Computed values

At the LDA on r²SCAN+rVV10 geometries level, the short-circuited W(110)/Pca2_1-Hf<sub>0.5</sub>Zr<sub>0.5</sub>O<sub>2</sub>(001)/W(110) heterostructure (8 cation planes thick, ordered alloy, bcc W strained to fit the film, abrupt single-domain model, polarization counted from cubic fluorite, with 1 O removed for each outermost cation at its top interface) (remark: not checked against measurements; such voltages were far off in lab checks, mostly with the wrong sign) shows a built-in voltage V<sub>bi</sub> (top minus bottom electron barrier, D = 0) of -0.60 V.